Calculated properties

When cubic MgCdAl$_4$O$_8$ (space group F-43m) is calculated with RPA@r2SCAN, the energy of mixing from CdAl2O4 and MgAl2O4 in the Fd-3m structure is 21.40 meV/atom.